DFT results

compound	system	theory	remark	Ge-Cl distance at the transition state (a bond that the reaction forms) [Å]	Ge-H distance at the transition state (a bond that the reaction forms) [Å]	Cl-H distance at the transition state (a bond that the reaction breaks) [Å]	Ge-Ge distance at the transition state (a bond that the reaction breaks) [Å]	lower bound on the transition state's imaginary frequency [cm-1]
Ge(100)-(2×1), with one OH and one H on each dimer, and every OH on the same side of the row	etch step (*Ge)2(*GeH)Ge(OH) + HCl(g) → (*Ge)(*GeH)GeCl(OH) + *GeH (HCl breaking the Ge-Ge back bond), at the Ge that starts bonded to O at 1.80, Ge at 2.44, Ge at 2.45 and Ge at 2.52 Å, whose 2.45 Å bond breaks, 1.28 nm² cell	r2SCAN+rVV10	the saddle covers only a later part of the step	2.20	1.77	2.58	3.39	1259